DFT results

1. (100) ordered Cd₀.₂Zn₀.₈Te surface in I-4, 14.6-Å-thick slab: HISS+SOC computed band gap 2.22 eV
2. Ba₃MgO in Pm-3m, Zn(Mg) defect, 1 out of 8: HSE06 (remark: doubtful: it includes the strain energy of another functional's geometry) substitution energy -0.01 eV
3. Fe2P2O7 in C2/m, neutral O vacancy (site 1 of 3), 33-atom cell: r2SCAN net spin moment of the cell 24 μB, largest spin moment on one atom 3.640 μB
4. V₂OF₄ in P-1, Va(F)⁰ defect (3-fold site), supercell of 28 atoms: HSE06 computed widest gap near the Fermi level 1.716 eV, computed gap between filled and empty levels 1.716 eV, net spin moment of the cell 17 μB, largest spin moment on one atom 2.273 μB
5. InGa₂AlSe₄ in P3m1, Ga(In)⁰ defect (next to 1 Ga and 3 Se), 48-atom supercell, referenced to the pure elements: r2SCAN+rVV10 (remark: doubtful: it includes the strain energy of another functional's geometry) formation energy -0.20 eV
6. Sc4In3N7 in Imm2, neutral H interstitial, 28-atom cell, from the pure elements: PBEsol formation energy 1.25 eV
7. SnPtO₄ in C2/m, two-dimensional crystal, 1 ML: OFR2 ionization potential 7.15 eV
8. (010) NbRu₃Ni₂Al₄ surface in Amm2, 8.4-Å-thick slab: PBEsol density of states within about 0.2 eV of the Fermi level 0.530 states/eV per atom
9. Ru₉Ir₇ in P3m1: MS1 density of states within about 0.4 eV of the Fermi level 0.883 states/eV per atom
10. (101) Sr₃Ga₂O₆ surface in I4/mmm, 11.3-Å-thick slab: PBEsol surface energy 0.85 J/m2
11. CoNiGe in Pmc2₁: PBEsol+DMFT largest lasting moment of a d shell in the paramagnet 0.295 μB, largest instantaneous moment of a d shell 1.429 μB, mass enhancement of the quasiparticles 1.485
12. (100) WTaAs₃ surface in C2/m, 11.0-Å-thick slab: PBEsol density of states within about 0.2 eV of the Fermi level 0.564 states/eV per atom